DFT results

GGA-PBEsol gives anti-site disordering in orthorhombic titanium monosilicide (Pnma, no. 62) (chemical long-range order 0.50 on a scale from 0 for random to 1 for ordered) (remark: the lattice partly rebuilt itself on relaxing; a cell changed shape, which a film might not allow) a crystal density of 4.20 g/cc and a ΔV/V_0 vs. the defect-free crystal with equal site count (uncertainty ≥ 0.5 percentage points) of 3.5 %. r²SCAN gives a Ga atom (bonded to 5 O; 3.89 Å from the defect) at an O vacancy (charge 0; the missing O was bonded to 3 Ga; nearest metals Ga at 1.2 Å, Ga at 1.9 Å, Ga at 2.5 Å, Ga at 3.3 Å and Ga at 3.4 Å) in amorphous Ga2O3 (remark: not checked against measurements; a learned potential made the glass; includes a lasting rearrangement of the glass; with the core hole its sign may differ) an initial-state gallium 1s core-electron binding energy minus its mean value in the film without defects of -0.05 eV and a change in the atom's initial-state Ga 1s binding energy on introducing the defect of 0.23 eV. r2SCAN+rVV10 with HSE06 band edges predicts that H on Se's site in α-GeSe (Pnma) (remark: this method missed its lab check) has a charge-state transition level (1-/1+) referenced to the VBM of 0.73 eV and a charge-state transition level (1-/1+) under the CBM of 0.63 eV. scalar-relativistic ωB97M-V predicts that an isolated pair of neutral Ni and Te atoms (lowest electronic state found, relative to the separate atoms) (remark: not checked against measurements) has an interaction potential at an internuclear distance of 1.3 Å of 38.39 eV, an interaction potential at an internuclear distance of 1.4 Å of 23.43 eV, an interaction potential at an internuclear distance of 1.5 Å of 13.82 eV, an interaction potential at an internuclear distance of 1.6 Å of 7.598 eV, an interaction potential at an internuclear distance of 1.8 Å of 1.015 eV and an interaction potential at an internuclear distance of 2 Å of -1.492 eV. B2GP-PLYP-D3(BJ)//ωB97X-D3(BJ) gives the gas-phase dissociation SiCl(OMe)2 → SiCl(OMe) + OCH3 (remark: not checked against measurements) a D_0 of 2.91 eV. ωB97X-D3(BJ) predicts that the transition state of the gas-phase protolysis Ni(CH2CHCH2)Cp + CH3OH → Ni(CH2CHCH2)(CH3O) + CpH (S = 0 pathway) has a breaking Ni–C bond length of 2.23 Å, a Mayer bond order of the breaking Ni–C bond of 0.77, a breaking H–O bond length of 1.39 Å, a Mayer bond order of the breaking H–O bond of 0.26, a length of the developing nickel–oxygen bond of 1.88 Å and a Mayer bond order between the bond-forming Ni and O atoms of 0.56. rev-vdW-DF2 with HSE06 band edges gives Cl on O's site in MgO (Fm-3m) (with the pure elements as reservoirs) (remark: not checked against measurements) a ΔH_f (E_F = E_VBM + E_g/2) of 4.56 eV and an equilibrium charge state for a mid-gap Fermi level of 1 e. r2SCAN+rVV10//rev-vdW-DF2 gives cyclo[CH2CH2CH2CH2CH2CH2] adsorbed on Mo(111) (remark: the same calculation in rev-vdW-DF2 missed its lab check) an adsorption energy (negative values indicate binding) of -0.75 eV and an energy of formation from CH4(g) and H2(g) of 3.59 eV. harmonic transition-state theory on r2SCAN+rVV10//rev-vdW-DF2 predicts that loss of one H atom from adsorbed CH3CH2CH3 to the surface, forming CH3CH2CH2* and H*, on Si-terminated Mo3Si(110) (remark: the same calculation in rev-vdW-DF2 missed its lab check on barriers; the barrier may be too low, as DFT didn't follow the whole path) has a log10 of the forward rate coefficient in s⁻¹ at 200 °C of 0.0, a log10 of the forward rate coefficient in s⁻¹ at 300 °C of 2.0, a log10 of the forward rate coefficient in s⁻¹ at 400 °C of 3.4, a log10 of the reverse rate constant in s⁻¹ at 300 °C, per site at unit coverages of 4.2 and a log10 γ at 300 °C, γ = reaction probability per gas-surface collision of -10.0. r2SCAN with HSE06 band edges predicts that the F interstitial in monoclinic zirconium oxide (remark: a lower state may be missing; the guest may have taken a host atom's site; a further charge may be stable) has a most positive thermodynamically stable charge state of 3 e. DD-PBE0 gives interstitial H in amorphous In-Ga-Zn oxide (In:Ga:Zn = 2:1:3) (162-atom sample no. 3, Fermi level at the conduction band minimum, against ½H2) (remark: a learned potential made the glass; not checked against measurements; includes a lasting rearrangement of the glass) an E_form at the most stable site (OH beside 2 trapped e⁻, q = -1) of -0.12 eV. ωB97X-D3(BJ) gives the gas-phase oxidative addition Pt(CH3)2(cod) + CH3OH → PtH(CH3O)(CH3)2(cod) (cod: 1,5-cyclooctadiene) an activation entropy at 298 K and 1 bar relative to the separated reactants on the singlet surface of -146.4 J/(mol K) and a zero-point energy correction to the activation enthalpy from separated reactants (singlet pathway) of -7.8 kJ mol⁻¹.